Within ωB97X-D3(BJ), gaseous Nb(NtBu)Br2⁺ (singlet, cation of: dibromo(tert-butylimido)niobium) is found to have a Hirshfeld charge q(Nb) of 0.96 e, a NtBu Hirshfeld charge of 0.07 e and a Hirshfeld charge on each Br atom of -0.02 e.

$\mathrm{W_{i}}$ in monoclinic HfO$_2$ (P2$_1$/c) (charge -3, spin 1/2, about C1 symmetry, nucleus: O with 3 Hf at 2.05 to 2.09 Å, 3.0 Å from the atom with the most spin) was studied in r²SCAN on HSE06 geometries (remark: this charge is never the stable one), where its oxygen-17 quadrupole coupling constant (QCC) equals 0.76 MHz and its site spin magnetisation (Voronoi-cell integration) equals 0.084 electrons.

An O atom (in C2H5O; bonded to C, and to Si of the surface) of reacted EtOH (split into C2H5O (on Si) and H (on N)) on β-Si$_3$N$_4$ (0001) surface without adsorbates (surface coverage 0.67 nm⁻²) was studied in PBEsol ΔSCF on r²SCAN+rVV10 geometries (remark: its lab check passed, but had no case like this; the surface is metastable, as it has a lower form; other products may be lower), where its O 1s core-level binding energy (CLBE, from the surface's pre-adsorption vacuum level, aligned to one measured peak) equals 537.23 eV.

Within PBEsol + Landauer transport, zinc replacing ruthenium at a Σ5 (310)[001] symmetrical tilt boundary in CsCl-structured RuAl (3.55 solutes per nm² of boundary) (remark: the same calculation in r2SCAN missed its lab check on pure metals' clean boundaries; may not be converged) is found to have a ΔRA relative to the clean boundary of -0.15 fΩ m², a RA of 2.09 fΩ m², an average reflection probability R of 73.3 % and a Landauer conductance divided by cross-sectional area of 0.3506 ×10¹⁵ S/m².

Within PBEsol + non-self-consistent spin-orbit coupling on rescaled r²SCAN geometries, cubic Ag (Fm$\bar{3}$m) (remark: not checked against measurements) is found to have an area-normalized bulk ballistic conductance G$_{bal}$/A along [100] at 300 K of 0.870 ×10¹⁵ S/m².

A vacancy of O in alpha-Al2O3 (R-3c) (charge -1, spin 1/2, about C1 symmetry, nucleus: Al with 5 O at 1.83 to 2.05 Å, 3.61 Å from the atom with the most spin) was studied in PBEsol on HSE06 geometries (remark: this charge is never the stable one), where its ²⁷Al quadrupolar coupling constant equals -8.28 MHz and its site spin magnetisation (Voronoi-cell integration) equals 0.194 electrons.

Within HSE06 on r²SCAN geometries, an O atom (bonded to 3 In and 1 Ga at 1.85 to 2.32 Å) in In-Ga-Zn oxide (amorphous, 3:2:1 metal atomic ratio) (pristine structure from quench run 2) (remark: such values missed their lab check; a learned potential made the glass; the sign means little, as η is near 1) is found to have a ¹⁷O C_Q of -2.72 MHz.

the elementary step CH$_2$NH$_2$* → CHNH$_2$* + H* over the silicon-terminated (021) facet of C49-phase TiSi$_2$ (axis convention a < c < b) was studied in RPBE//rev-vdW-DF2 (remark: not checked against measurements), where its reaction energy relative to isolated adsorbed species, without coadsorbate interactions equals 0.61 eV.

one added water molecule (whole or as two hydroxyls) in amorphous In-Ga-Zn oxide (In:Ga:Zn = 5:1:6) (at a site beside a void where it rests at charge 0 as two hydroxyls, with O bonded to In at 2.18 Å, In at 2.29 Å, In at 2.34 Å, and O bonded to Zn at 1.98 Å, In at 2.18 Å, Fermi level at the conduction band minimum, against water vapour) was studied in HSE06 (remark: a learned potential made the glass; not checked against measurements, and a related check on crystals missed; without dispersion; one site in one model; includes a lasting rearrangement of the glass), where its defect formation energy E^f[X^q] for q = 0 equals -0.65 eV.

Within rev-vdW-DF2, MoO2(NH2)Cl2 adsorbed on Mo/N-terminated β-Mo2N(001) (remark: this method missed its lab check) is found to have a formation energy E$_f$ with respect to solid molybdenum and gaseous HCl, NH$_3$, H$_2$O and H$_2$ of -6.28 eV.

Al(CH3CH(CH2)CH3)2Cp adsorbed on Al-terminated θ-CuAl2(001) was studied in rev-vdW-DF2 (remark: this method missed its lab check), where its E$_{form}$ vs. Al(CH$_3$CH(CH$_2$)CH$_3$)2Cp(g) equals -1.26 eV and its formation energy referenced to solid Al and gas-phase CH$_4$ and H$_2$ equals 9.63 eV.

Within r²SCAN+rVV10//rev-vdW-DF2, the reaction Ir(EtCp)(chd)* → Ir(chd)* + (EtCp)* on Ir(211) (chd: 1,3-cyclohexadiene) (remark: the same calculation in rev-vdW-DF2 missed its lab check) is found to have an energy barrier for the surface reaction from the adsorbed initial state of 0.11 eV and an apparent activation energy relative to the gas-phase reactant of -5.58 eV.

The ($\mathrm{H_{i}}$–$\mathrm{N_{i}}$) defect complex in α-GaN (spin-1/2 center with charge +1 and roughly C1 symmetry) was studied in PBEsol on HSE06 geometries, where its total net spin on gallium atoms equals 0.07 electrons, its total net spin on hydrogen atoms equals 0.01 electrons and its total net spin on nitrogen atoms equals 0.92 electrons.

PtCu3 (Pm-3m) (r2SCAN structure) was studied in HSE06, where its specific Sharvin conductance, (001) plane equals 0.744 ×10¹⁵ S/m², its specific Sharvin conductance, (110) plane equals 0.807 ×10¹⁵ S/m² and its specific Sharvin conductance, (111) plane equals 0.836 ×10¹⁵ S/m².

Ru on Pd's site in free-standing monolayer PdSe2 (pentagonal) was studied in HSE06 (remark: a hybrid suits the metal reservoir poorly; a lower bound, as the guest's own compounds aren't counted; not checked against measurements), where its formation energy of the neutral defect (Se-rich, Ru from hcp Ru) equals 0.18 eV and its formation energy of the neutral defect (Pd-rich, Ru from hcp Ru) equals 1.49 eV.

$\mathrm{P_{Si}}$ in tetragonal HfSiO$_4$ (I4$_1$/amd) was studied in r²SCAN (remark: this charge state isn't settled), where its Bader charge of the P atom in charge state -3 equals 0.98 e.